Calculated properties

| formula | symmetry | theory | result |
|---|---|---|---|
| Y2Se3 | R-3m | PBE+D3(BJ) | mean atomic volume 27 A^3/atom |
| VTaO4 | Pnc2 | hybrid DFT (HSE06) | net spin moment 0.3 μB per atom |